{"formula": "Ag3Cu4 (11-20) surface", "sg": "R-3m, No. 166", "case": "6.8 Å slab", "xc": "mBEEF", "remark": "doubtful: the k-mesh, or the interpolation on it, may be too coarse", "N(E) within ~0.2 eV of EF [states/eV per atom]": 0.333}